First-principles data

[RPBE//rev-vdW-DF2] CH3CH(CH3)N adsorbed on Ni/Si-terminated NiSi(111) (remark: the same calculation in rev-vdW-DF2 missed its lab check): energy of formation from CH₄(g), NH₃(g) and H₂(g) = 2.42 eV
[optB88-vdW//rev-vdW-DF2] C2 on W(110) (remark: the same calculation in rev-vdW-DF2 missed its lab check): formation energy w.r.t. CH₄(g) + H₂(g) = 1.36 eV
[HISS] an O vacancy holding two H in amorphous In-Ga oxide (In:Ga = 1:1), mean over sites, Fermi level at the conduction band minimum, against ½O2 and ½H2 (remark: a learned potential made the glass; not checked against measurements): formation energy of the defect in the +2 charge state = 4.03 eV, formation energy of the defect in the 0 charge state = 4.23 eV
[DFT (r2SCAN)] near-interface oxygen vacancy at Al₂O₃/4H-SiC(0001), 4.8 Å into the amorphous Al2O3 from interface 1, the Si face, (0001), of 4H-SiC against Al2O3, at a site bonded to 4 Al, Fermi level at the VBM of 4H-SiC, against O2 molecules (remark: one site in one model; not checked against measurements): formation energy, charge state +1 = 5.77 eV, formation energy, charge state 0 = 6.89 eV
[rev-vdW-DF2] CuH adsorbed on Al-terminated theta-CuAl₂(001) (remark: this method missed its lab check): reaction energy for formation from Cu(s) and H₂(g) = 0.07 eV
[RPBE//rev-vdW-DF2] CHC(C)OH on Ir(211) (remark: the same calculation in rev-vdW-DF2 missed its lab check): energy of formation from CH₄(g), H₂O(g) and H₂(g) = 3.75 eV
[rev-vdW-DF2] atomic N on CH₃C-precovered Rh(111) (5.0 CH₃C/nm²), in-plane cell area 1.01 nm² (remark: this method missed its lab check on clean surfaces): formation energy w.r.t. NH₃(g) + H₂(g) = 0.54 eV, shift in adsorption energy vs. the clean surface (positive if weaker) = 0.19 eV
[rev-vdW-DF2] CH₃CO on CsCl-type RuSi(110) terminated by both Ru and Si (remark: this method missed its lab check): energy of formation from CH₄(g), H₂O(g) and H₂(g) = 1.87 eV
[r2SCAN+rVV10//rev-vdW-DF2] Si adatom on Ru(0001) (remark: the same calculation in rev-vdW-DF2 missed its lab check): formation energy w.r.t. SiH₄(g) + H₂(g) = -1.30 eV
[r2SCAN+rVV10//rev-vdW-DF2] CH₃C(CH)CH₃ on Cu(111) (remark: the same calculation in rev-vdW-DF2 missed its lab check): formation energy w.r.t. CH₄(g) + H₂(g) = 3.81 eV
[r2SCAN+rVV10//rev-vdW-DF2] atomic H adsorbed on Al-terminated RuAl(100) precovered with 7.4 Al per nm², in-plane cell area 1.07 nm² (remark: the same calculation in rev-vdW-DF2 missed its lab check on clean surfaces): formation energy relative to H₂(g) = 0.01 eV, shift in adsorption energy vs. the clean surface (positive if weaker) = 0.11 eV
[DFT (r2SCAN)] V_O defect in the vicinity of the polar-face 4H-SiC/nitrided SiO₂ interface, 2.3 Å into the amorphous SiO2 from interface 2, the C face, (000-1), of 4H-SiC against nitrided SiO2, at a site bonded to 2 Si, Fermi level at the VBM of 4H-SiC, against O2 molecules (remark: one site in one model; not checked against measurements): formation energy, charge state +1 = 5.49 eV, formation energy, charge state 0 = 5.71 eV
[r2SCAN+rVV10//rev-vdW-DF2] O-precovered Mo(110) (6.2 O per nm²) with adsorbed HCOO, in-plane cell area 1.12 nm² (remark: the same calculation in rev-vdW-DF2 missed its lab check on clean surfaces): energy of formation from H₂O(g), CH₄(g) and H₂(g) = 0.25 eV, shift in adsorption energy vs. the clean surface (positive if weaker) = 0.36 eV
[hybrid DFT (HSE06)] an O vacancy near the interface of amorphous ZrO2 on amorphous Al2O3, 4.2 Å into the amorphous ZrO2 from interface 1, at a site bonded to 3 Zr, Fermi level at the VBM of amorphous ZrO2, against O2 molecules (remark: one site in one model; not checked against measurements): formation energy, charge state +1 = 1.81 eV, formation energy, charge state 0 = 6.12 eV, formation energy, charge state -1 = 10.84 eV, formation energy, charge state -2 = 15.64 eV
[HSE06 (relaxed in HSE06)] one excess H2O in molecular or dissociated (2 OH) form in a-InGaZnO₄ with its density lowered to 5.24 g/cm³, at a site beside a void where it rests at charge 0 as two hydroxyls, with O bonded to Zn at 2.11 Å, In at 2.19 Å, Zn at 2.23 Å, and O bonded to Zn at 1.95 Å, Zn at 1.95 Å, Fermi level at the conduction band minimum, against water vapour (remark: a learned potential made the glass; not checked against measurements, and a related check on crystals missed; without dispersion; one site in one model): formation energy of the defect in the 0 charge state = -1.00 eV
[RPBE//rev-vdW-DF2] SiH₃SiH on the Si-terminated (101̄2) surface of NbSi₂ (remark: the same calculation in rev-vdW-DF2 missed its lab check): formation energy w.r.t. SiH₄(g) + H₂(g) = -0.51 eV